Calculated properties

Calculations on HBr adsorbed on the Mo(321) surface precovered with 6.3 × 10^14 Br atoms/cm² (in-plane cell area 1.11 nm²) with rev-vdW-DF2 yield a Br-H bond length of the adsorbed species of 1.44 Å.